DFT results

reaction Ru(EtCp)2* → Ru(cyclo[C(CHCH3)CHCHCHCH])(EtCp)* + H* on Al-terminated RuAl(100) precovered with 6.2 CH3 per nm², lateral cell area: 1.61 nm² by rev-vdW-DF2 (remark: this method missed its lab check on clean surfaces' barriers) -> activation energy (E_a) relative to the adsorbed reactant state 1.74 eV, energy of the activated complex relative to the reactant in the gas phase 0.96 eV
the reaction IrCp(CO)2* → IrCp(CO)* + CO* on Ir(111) precovered with 1.2 (Cp) per nm², 1.61 nm² cell by rev-vdW-DF2 (remark: this method missed its lab check on clean surfaces' barriers; an adsorbate's ring lies on the surface, and has nearly left its metal) -> activation energy (E_a) relative to the adsorbed reactant state 0.40 eV
the reaction Co(CH3CH(CH2)CH3)(tmeda)Cl* → Co(CH3C(CH2)CH3)(tmeda)Cl* + H* on Al/Co-terminated CoAl(110), tmeda: tetramethylethylenediamine by RPBE//rev-vdW-DF2 (remark: a bond is so stretched that an adsorbate may be little more than its pieces; may include the slab's own magnetism; the barrier may be far too high, as the path may not begin at the reactant's lowest pose) -> activation energy (E_a) relative to the adsorbed reactant state 0.89 eV
HCl(ad) → Cl(ad) + H(ad) on the Si-terminated tetragonal WSi2(112) slab pre-dosed with 8.0 Cl per nm², lateral cell area: 1.24 nm² by rev-vdW-DF2 (remark: this method missed its lab check on clean surfaces' barriers; the surface itself rearranges; the layer rearranges into a lower form than its reference; the layer has a lower arrangement that the search missed; counts from the reactant's rearranged layer; may include a further rebuilding of the surface) -> activation energy (E_a) relative to the adsorbed reactant state 0.56 eV
Si3H8* → SiH3SiH2SiH2* + H* step on Co/Si-terminated CoSi(100) carrying 2.6 preadsorbed acetylacetonate (acac) ligands per nm², 1.56 nm² cell, acac: acetylacetonate by RPBE//rev-vdW-DF2 (remark: an adsorbate has partly split; it may split as it lands; the top lies below the separated reactants or products) -> activation energy (E_a) relative to the adsorbed reactant state 0.04 eV
CH3OH(a) → CH3(a) + OH(a) on Mo(321) precovered with 3.6 × 10¹⁴ N(CH3)2/cm², lateral cell area: 1.11 nm² by r2SCAN+rVV10//rev-vdW-DF2 (remark: the same calculation in rev-vdW-DF2 missed its lab check on clean surfaces' barriers) -> activation energy (E_a) relative to the adsorbed reactant state 0.72 eV, reverse barrier height, E_b,rev, from products at infinite separation on the surface 3.17 eV, energy of the activated complex relative to the reactant in the gas phase 0.22 eV, E_TS(covered) − E_TS(clean), both relative to the gas phase 0.65 eV
surface reaction SiH3Cl(ads) → SiH2Cl(ads) + H(ads) on Ni/Si-terminated NiSi(111) initially covered with 6.9 Cl adatoms per nm², lateral cell area: 1.16 nm² by rev-vdW-DF2 (remark: this method missed its lab check on clean surfaces' barriers) -> activation energy (E_a) relative to the adsorbed reactant state 0.58 eV
MoBr2* → MoBr* + Br* on the Si-terminated (10-11) surface of hexagonal MoSi2 by r2SCAN+rVV10//rev-vdW-DF2 (remark: the same calculation in rev-vdW-DF2 missed its lab check) -> activation energy (E_a) relative to the adsorbed reactant state 0.44 eV